Computed values

Ti13Mo13SiC25 in #146 by HSE06 → DOS within ~0.4 eV of EF 0.063 states/eV per atom